{"formula": "SrZnPF", "case": "(100) film, about 8 Å thick, with Ni for the outermost Zn", "xc": "optB88-vdW", "work function [eV]": 4.00}
{"formula": "ZrMoIr2Si2(010) slab", "sg": "#26", "case": "21.7 Å thick layer", "xc": "DFT-PBEsol", "work function [eV]": 3.90}
{"formula": "TiWNi4(100) slab", "sg": "#12", "case": "3.9 Å thick layer", "xc": "DFT-PBEsol", "work function [eV]": 4.95}
{"formula": "W", "case": "(111) film, about 7 Å thick, with Fe for the outermost W", "xc": "DFT-PBE", "work function [eV]": 4.39}
{"formula": "Co4HfZrSi4(010) slab", "sg": "#12", "case": "7.4 Å thick layer", "xc": "DFT-r2SCAN", "work function [eV]": 4.56}
{"formula": "FeTi2S4(001) slab", "sg": "#12", "case": "10.1 Å thick layer", "xc": "DFT-PBE", "remark": "doubtful", "work function [eV]": 4.99}
{"formula": "MnCo3(110) slab", "sg": "#47", "case": "4.0 Å thick layer", "xc": "DFT-PBE", "remark": "doubtful: the cells may differ in a second way, such as a distortion that only some of them made, so their differences needn't come from the stated change", "work function [eV]": 4.39}
{"formula": "IrO2", "sg": "P42/mnm", "case": "(100) surface, 11.4 Å film", "xc": "DFT-PBE", "work function [eV]": 6.08}